First-principles data

crystal; symmetry; case; method; remark; result
wurtzite GaN; P6₃mc; Sc-Li pair (Sc_{Ga}–Liᵢ), charge +1, atom: Sc with 4 N at 2.05 to 2.08 Å, part of the defect; HSE06 ΔSCF on r2SCAN geometries; such values missed their lab check, which had only other elements; ΔEB(Sc 2p) relative to Sc_Ga (q = 0) 0.46 eV
clean (2×2)-reconstructed GaAs(111)A surface; -; neutral Sn atom on Ga's site, cell cross-section 1.66 nm² parallel to the surface; rev-vdW-DF2//r2SCAN+rVV10; r2SCAN+rVV10 missed its lab check; "surface segregation energy from the fifth atomic layer (negative if favorable) -0.68 eV; fifth-to-third atomic layer segregation energy ΔE_seg (negative when energetically favored) -0.09 eV"
dehydrated amorphous SiO₂ with strained, exposed Si sites and 1.4 free OH/nm²; -; "C atom (bonded to O and Co; one of 2 alike) of intact adsorbed CoCp(CO)2, adsorption density 0.69 nm⁻²"; PBEsol ΔSCF on r2SCAN+rVV10 geometries; "not checked against measurements; one small patch, and a learned potential made the glass; the surface is metastable, as it has a lower form; at best metastable, as a reacted form is lower; less sure, as electrons probably drifted into a level that the hole pulls down"; core-level C 1s binding-energy shift (relative to C bonded to O and Co in gaseous CoCp(CO)2) 1.06 eV
hexagonal La₂O₃; -; N-Zr pair (N_{O}–Zr_{La}), charge -2, on the O site with 6 La at 2.73 Å, atom: N with 1 Zr at 2.09 Å and 5 La at 2.69 to 3.25 Å, part of the defect; r2SCAN ΔSCF; such values missed their lab check; "ΔEB(N 1s) relative to N_O (q = -1) 0.11 eV; N 1s BE shift due to initial-state effects, relative to the N-on-O defect at q = -1 0.25 eV; final-state relaxation contribution to the N 1s BE shift (reference: N on the O sublattice at charge -1) -0.14 eV"
amorphous HfO₂ with 6.7 F atoms/nm²; -; Cl atom (bonded to 2 F, and to O of the surface) of intact adsorbed ClF3, adsorption density 0.84 nm⁻²; r2SCAN+rVV10; "one small patch, and a learned potential made the glass; the surface is metastable, as it has a lower form; partly dissociated, with a bond stretched by over 18%; at best metastable, as a reacted form is lower"; "minimum bond distance r_min(Cl–F) 1.65 Å; maximum Cl–F bond length 1.70 Å; interatomic distance of the Cl-O bond (adsorbate to substrate) 2.05 Å; vertical offset Δz from the highest non-H atom of the pre-adsorption surface -0.7 Å"
amorphous oxide of Ga and Zn in the atomic ratio 5:1; -; O atom (bonded to 3 Ga and 1 Zn at 1.86 to 2.23 Å), defect-free, melt-quenched sample 3; r2SCAN with semicore states; "such values missed their lab check; a learned potential made the glass"; nuclear quadrupole coupling constant C_Q of ¹⁷O 3.44 MHz
clean Co(0001) surface; -; intact adsorbed NEt3, adsorption density 1.19 nm⁻²; r2SCAN on r2SCAN+rVV10 geometries; -; surface work function in the presence of the adsorbate 3.41 eV
hydroxylated α-Al₂O₃ (0001) facet with bridge-bonded OH at a surface concentration of 15.3/nm²; -; intact adsorbed AlH3(NMe3), adsorption density 0.73 nm⁻²; r2SCAN on r2SCAN+rVV10 geometries; -; change in vacuum level on adsorption (after minus before) -0.32 eV
substitutional bismuth on an zirconium site in a-Ni₅₀Zr₅₀; -; site average; RPBE on r2SCAN geometries; "not checked against measurements; a learned potential made the glass; only 2 sites gave a value"; substitutional defect formation energy (bulk Bi and bulk Zr reservoirs) 0.36 eV
interstitial C near the interface of Al2O3 on 4H-SiC(0001); -; 0.5 Å into the amorphous Al2O3 from interface 2, the C face, (000-1), of 4H-SiC against Al2O3, bonded to 1 C + 3 Si at charge +2, bonded to 2 Al + 1 C + 1 Si at charge -4; HSE06; "one site in one model; a metastable level; includes a wider rearrangement of the stack; its depth differs with its charge; this method missed its lab check"; "Et − Ev (+1/0), a-Al₂O₃ 3.06 eV; E_CBM(a-Al₂O₃) − ε(+1/0) 2.38 eV"
bare monoclinic ZrO2(-111); -; ligand transfer O* + BBr3 → O-BBr2* + Br*, which hands Br to a top Zr atom (originally bonded to 6 O), 1.33 nm² cell; r2SCAN+rVV10; "not checked against measurements; the ligand ends on another atom"; reaction energy from the separated reactants to the product -3.35 eV
Ru(dmbd)(CO)₃* → Ru(CH₃C(CH₂)C(CH₂)CH₂)(CO)₃* + H* step on a ruthenium(101̄5) surface precovered with 5.9 CO per nm²; -; 1.69 nm² cell, dmbd: 2,3-dimethylbutadiene; harmonic transition-state theory on optB88-vdW//rev-vdW-DF2; "the same calculation in rev-vdW-DF2 missed its lab check on clean surfaces' barriers; any barrier to entering the layer is left out; may be too fast, as any rise to the separated fragments isn't counted"; log10(sr) at 300 °C, with sr the reactive sticking coefficient without blocking by the layer 0.0
quartz-type GeO₂; -; F-Y pair (F_{O}–Y_{Ge}), charge +1, spin 1/2, about C1 symmetry, nucleus: Y with 5 O at 2.00 to 2.76 Å and 1 F at 2.19 Å, part of the defect, 2.63 Å from the atom with the most spin; PBEsol on HSE06 geometries; the isotropic part lacks core polarization; "⁸⁹Y Fermi contact coupling a_iso 3.92 MHz; ⁸⁹Y dipolar hyperfine coupling constant T (A∥ = A_iso + 2T) 0.05 MHz"
antipolar orthorhombic (Pbca) ZrO₂ co-doped with 3.12 cat.% Ca and 6.25 cat.% Nb; -; zero external stress, random alloy modelled by one Zr₂₉Nb₂CaO₆₄ SQS; HSE06 on r2SCAN+rVV10 geometries; not checked against measurements; "ΔE_HOMO relative to the polar Pca2_1 phase, aligned at the anions -0.09 eV; ΔEC relative to the polar Pca21 phase (aligned at the anions) -0.03 eV"
bare TiN(100); -; ordered monolayer of the phosphonic acid C6H2F5O3P (R-PO(OH)2 → RPO3H* + ½ H2, R = pentafluorophenyl), 3.2 molecules per nm², 2 per cell; r2SCAN+rVV10 on rev-vdW-DF2 geometries; "this kind of calculation missed its lab check; such changes were mostly too negative"; work function shift relative to the uncoated surface 1.69 eV
outward diffusion of O at the Si/Ti-terminated Ti5Si3(0001) surface; -; 2.1 O atoms/nm², from its most stable site up to 2.15 Å deep to that on the surface; rev-vdW-DF2; not checked against measurements; "overall activation barrier Ea (not ZPE-corrected) 1.50 eV; ZPE(TS) − ZPE(IS) -0.01 eV; kinetic prefactor (300 °C) 5.6e+12 s⁻¹"